DFT results

r2SCAN+rVV10 run on KNdTi2O6 (210) surface in Fm-3m (remark: perhaps lowered by a distortion) finished: specific surface energy = 1.37 J m⁻²
r2SCAN meta-GGA run on Cu4Pb3Ge in I4/mmm finished: formation enthalpy = 0.07 eV per atom
r2SCAN+U run on Ba4SrFeTa2O12 in C2/m finished: formation enthalpy = -3.04 eV per atom
r2SCAN+rVV10 run on Li2MgB3 (10-10) surface in P6_3/mmc finished: WF = 3.07 eV
r2SCAN meta-GGA run on Cu3MoO6 in Pa-3 finished: total magnetic moment per atom = 0.00 μB per atom
r2SCAN meta-GGA run on Zn4OS3 in P-43m finished: bulk modulus B = 91 GPa
r2SCAN meta-GGA run on Zr5Ti4 in P6/mmm finished: maximum magnetic moment on an individual atom = 0.85 Bohr magnetons, net magnetization = 0.00 T, absolute spin polarisation at the Fermi level = 0.00 %
r2SCAN meta-GGA run on CaAlSi4 in R-3m finished: mean atomic volume = 21.2 Å³ per atom
r2SCAN meta-GGA run on Pt2TiO6 (100) surface in P2/m (remark: may be polar) finished: specific surface energy = 0.60 J m⁻²
AMSET (on r2SCAN's bands) run on BaSrMg4BiAs3 in C2/m, wavelength: 580, thickness: 500, diameter: 5, bias: 0, gap: HSE06, bands: semilocal finished: electron drift mobility in the photodiode = 85.6 cm2/V·s, mobility μp of holes in the photodiode material = 52.9 cm2/V·s
r2SCAN+rVV10 run on Pb3Te2Se in P-3m1 finished: mean atomic volume = 32.3 Å³ per atom
r2SCAN meta-GGA run on Fe3Co2Al in P4/mmm finished: theoretical band gap = 0.00 eV